First-principles data

| crystal | symmetry | system | functional | remark | ΔE_f [eV] |
|---|---|---|---|---|---|
| scandium silver zirconium selenide (ScAgZrSe4) | Imma, no. 74 | neutral zirconium vacancy defect (Vac_Zr), relative to the pure elements, supercell of 28 atoms | AM05 | doubtful: it includes the strain energy of another functional's geometry | 6.6 |
| Ni6AuZn5 intermetallic | P2/m, no. 10 | neutral zinc vacancy defect (Vac_Zn) (next to 2 Au, 8 Ni and 2 Zn), relative to the pure elements, supercell of 24 atoms | HSE06 | doubtful: it includes the strain energy of another functional's geometry | 2.3 |
| mercury zinc telluride (HgZn3Te4) | Pm, no. 6 | neutral zinc vacancy defect (Vac_Zn) (site 2 of 3), relative to the pure elements, supercell of 32 atoms | PBEsol | - | 2.0 |
| copper indium manganese selenide (CuIn4MnSe8) | R3m, no. 160 | neutral indium vacancy defect (Vac_In) (4-fold site), relative to the pure elements, supercell of 28 atoms | LDA | doubtful: it includes the strain energy of another functional's geometry | 2.0 |
| Cd2Hg2SeTe3 | Pmm2, no. 25 | neutral tellurium vacancy defect (Vac_Te) (site 2 of 2), relative to the pure elements, supercell of 32 atoms | SevenNet-0 (machine-learned potential) | - | 1.5 |
| CdHg2S2Se | C2, no. 5 | neutral interstitial copper (Cu_i), relative to the pure elements, supercell of 24 atoms | SCAN | doubtful: it includes the strain energy of another functional's geometry | 1.2 |
| sodium iron oxide (Na4FeO3) | Cc, no. 9 | neutral oxygen vacancy defect (Vac_O) (site 1 of 3), relative to the pure elements, supercell of 32 atoms | r2SCAN | - | 4.9 |
| Au2AgInSb | P3m1 | neutral Sb-on-In antisite, 30-atom cell, from the pure elements | PET-OMat-S (machine-learned potential) | - | 0.4 |
| YbBi2O4I | P4/mmm | neutral Yb vacancy, 32-atom cell, from the pure elements | PBEsol | - | 11.1 |
| Y4RuIr2 intermetallic | R-3m, no. 166 | neutral antisite yttrium on the ruthenium sublattice (Y_Ru), relative to the pure elements, supercell of 28 atoms | PBEsol | - | 1.7 |
| BiIn2SbTe6 | Cm, no. 8 | neutral antisite tellurium on the indium sublattice (Te_In) (site 2 of 2), relative to the pure elements, supercell of 30 atoms | OFR2 | doubtful: it includes the strain energy of another functional's geometry | 1.4 |
| LaY2In6 intermetallic | P6/mmm, no. 191 | neutral antisite yttrium on the indium sublattice (Y_In), relative to the pure elements, supercell of 27 atoms | PET-OMat-S (machine-learned potential) | - | 0.7 |
| hafnium titanium sulfide (HfTiS4) | P21/m, no. 11 | neutral sulfur vacancy defect (Vac_S) (next to 3 Ti), relative to the pure elements, supercell of 36 atoms | N12 | doubtful: it includes the strain energy of another functional's geometry | 1.2 |
| Ag2S2SnTe2Zn | Fmm2, no. 42 | neutral interstitial neon (Ne_i), relative to the pure elements, supercell of 32 atoms | r2SCAN | - | 0.9 |
| GaAlP2 | P3m1 | neutral Al vacancy, 36-atom cell, from the pure elements | r2SCAN | - | 5.4 |
| vanadium tantalum niobium carbide (VTa4NbC6) | P-3m1, no. 164 | neutral antisite vanadium on the tantalum sublattice (site 1 of 2), relative to the pure elements, supercell of 48 atoms | HSE06 | doubtful: it includes the strain energy of another functional's geometry | 0.6 |
| As2SSe2 | R-3m, no. 166 | neutral interstitial lithium (Li_i), relative to the pure elements, supercell of 35 atoms | HSE06+D3(BJ) | doubtful: it includes the strain energy of another functional's geometry | -1.1 |
| Mo4S4SeTe3 | Cm, no. 8 | neutral antisite tellurium on the molybdenum sublattice (Te_Mo) (next to 4 S and 2 Te), relative to the pure elements, supercell of 24 atoms | LDA | doubtful: it includes the strain energy of another functional's geometry | 4.6 |
| lanthanum hafnium oxide (La2Hf3O9) | I23, no. 197 | neutral oxygen vacancy defect (Vac_O) (site 2 of 2), relative to the pure elements, supercell of 28 atoms | SevenNet-l3i5 (machine-learned potential) | - | 5.9 |
| La3Pt2Zn4 | C2/m | neutral Zn vacancy (next to 1 Pt and 2 Zn), 27-atom cell, from the pure elements | N12 | doubtful: it includes the strain energy of another functional's geometry | 1.2 |
| MoPt9Cu2 intermetallic | P4/mmm, no. 123 | neutral antisite platinum on the copper sublattice (Pt_Cu), relative to the pure elements, supercell of 48 atoms | OFR2 | doubtful: it includes the strain energy of another functional's geometry | 0.5 |
| germanium | P42/mnm, no. 136 | neutral lattice vacancy (Vac_Ge) (site 1 of 2), relative to the pure elements, supercell of 48 atoms | PBEsol | doubtful | 3.1 |
| LiCl | F-43m | neutral Cl vacancy, 54-atom cell, Cl-rich | PBEsol | - | 4.7 |
| tantalum niobium molybdenum carbide (TaNbMo2C2) | P3m1, no. 156 | neutral carbon vacancy defect (Vac_C) (next to 3 Mo and 3 Nb), relative to the pure elements, supercell of 24 atoms | MS-B86bl | doubtful: it includes the strain energy of another functional's geometry | 2.3 |
| WPt6Au intermetallic | P4/mmm, no. 123 | neutral antisite platinum on the tungsten sublattice (Pt_W), relative to the pure elements, supercell of 32 atoms | PBEsol | - | 1.3 |
| hafnium zirconium niobium sulfide (Hf2Zr2NbS10) | P-3m1, no. 164 | neutral niobium self-interstitial (Nb_i), relative to the pure elements, supercell of 45 atoms | r2SCAN | doubtful: it includes the strain energy of another functional's geometry | 0.3 |
| antimony sulfobromide | Pnma, no. 62 | neutral antisite antimony on the sulfur sublattice (Sb_S), relative to the pure elements, supercell of 24 atoms | r2SCAN+D3(BJ) | - | 2.1 |
| lanthanum rhodium carbide (LaRhC2) | P41, no. 76 | neutral rhodium vacancy defect (Vac_Rh), relative to the pure elements, supercell of 32 atoms | r2SCAN+rVV10+SOC | doubtful: it includes the strain energy of another functional's geometry | 2.2 |
| Y8Sn5Bi intermetallic | I-4, no. 82 | neutral antisite yttrium on the tin sublattice (Y_Sn) (site 2 of 2), relative to the pure elements, supercell of 28 atoms | SCAN | doubtful: it includes the strain energy of another functional's geometry | 4.0 |
| yttrium scandium indium nitride (YSc2In3N6) | P4/mmm, no. 123 | neutral indium vacancy defect (Vac_In) (site 2 of 2), relative to the pure elements, supercell of 48 atoms | PET-OMat-S (machine-learned potential) | - | 3.6 |
| GeLaPRu2 | I4mm, no. 107 | neutral ruthenium vacancy defect (Vac_Ru), relative to the pure elements, supercell of 25 atoms | r2SCAN+SOC | - | 1.7 |
| In12SnBi3 intermetallic | P4/mmm, no. 123 | neutral indium vacancy defect (Vac_In) (site 4 of 5), relative to the pure elements, supercell of 32 atoms | PBEsol | - | 0.3 |